First-principles data

Calculations on VNiPt4 in Cmmm with r2SCAN meta-GGA yield a B0 of 250 GPa. With r²SCAN+rVV10, we obtain for KLaGeS4 in P21 a B0 of 25 GPa.